At the PBEsol on r2SCAN+rVV10 geometries level, a free-standing (001) film of 6 cation layers cut from anatase (I41/amd) TiO2 (2×2 cell, with 8 H2O taken up on each face per 57 Å² cell) (remark: not checked against measurements; these methods wrongly put other TiO2 phases below rutile) shows a relative energy (bulk P42/mnm rutile plus free H2O at 0 K taken as zero) of -342.2 meV per cation and an E_bulk(parent crystal) − E_bulk(rutile, P42/mnm) of -63.4 meV per cation.